At the LAK on r²SCAN geometries level, a Ga atom (bonded to 4 O at 1.81 to 1.92 Å) in amorphous InGaZnO4 (cooled at 3 K/ps) (defect-free, quenched sample 3) (remark: such values missed their lab check; a learned potential made the glass) shows a quadrupole coupling C_Q of ⁷¹Ga of 16.5 MHz.